We ran HSE06 on Ba2 Pd2 Pt2 Sb3 (space group #119) and found that its mean density of states in a window of roughly ±0.2 eV centred on EF is 0.304 states/eV per atom.
When Br6 K1 Mn1 (space group #148) is calculated with r²SCAN (remark: doubtful), the mean density of states in a window of roughly ±0.2 eV centred on EF is 1.029 states/eV per atom and the near-EF spin polarization is 1.38 %.
When As4 B2 In3 P1 (space group #44) is calculated with TM, the mean density of states in a window of roughly ±0.2 eV centred on EF is 0.053 states/eV per atom.
When B2 Ir1 Ru1 Sc1 (space group #119) is calculated with r2SCAN+SOC, the mean density of states in a window of roughly ±0.2 eV centred on EF is 0.324 states/eV per atom.
When HgCu5 (space group P-62m) is calculated with r2SCAN+D4+SOC, the mean density of states in a window of roughly ±0.2 eV centred on EF is 0.274 states/eV per atom.
When C2 N2 Ta1 Ti3 (space group #166) ((101̄0) biaxial strain, ε∥ = +2.25%, ε⊥ = 0) is calculated with PBEsol, the mean density of states in a window of roughly ±0.2 eV centred on EF is 0.370 states/eV per atom, the strain energy is 21.18 meV per atom and the average of the two in-plane principal stresses (tension taken as positive) is 14.64 GPa.
When NbMoRuCo (space group F-43m) is calculated with MN15-L, the mean density of states in a window of roughly ±0.2 eV centred on EF is 0.976 states/eV per atom, the mean Fermi speed is 3.013 10⁵ m/s, the near-EF spin polarization is -2.40 % and the largest on-site spin moment is 2.238 Bohr magnetons.
We ran r²SCAN on Rb2NbBr6 (space group C2/m) and found that its mean density of states in a window of roughly ±0.2 eV centred on EF is 1.120 states/eV per atom.
We ran LAK on Ag1 In3 N2 Se2 (space group #115) and found that its mean density of states in a window of roughly ±0.2 eV centred on EF is 0.122 states/eV per atom.
When Ga1 Ni4 Y4 (space group #12) is calculated with PBEsol, the mean density of states in a window of roughly ±0.2 eV centred on EF is 0.805 states/eV per atom, the Hill shear modulus is 25.45 GPa, the isotropic Young's modulus in the Voigt–Reuss–Hill (VRH) scheme is 69.97 GPa, the Hill-averaged Poisson ratio is 0.375, the aggregate compressional wave velocity VP is 4.407 km/s and the isotropic aggregate VS is 1.972 km/s.
We ran PBEsol on Au4 Ca2 Ga1 Ge3 (space group #115) (at a pressure of 4 GPa) (remark: doubtful: the average over energy may be far from the value at the Fermi level itself, and can even change the other way) and found that its mean density of states in a window of roughly ±0.2 eV centred on EF is 0.383 states/eV per atom.
When Ag1 Al1 In1 Sc1 (space group #47) (-0.75% uniaxial strain parallel to [010]) is calculated with LDA, the mean density of states in a window of roughly ±0.2 eV centred on EF is 0.541 states/eV per atom and the mean Fermi speed is 6.040 10⁵ m/s.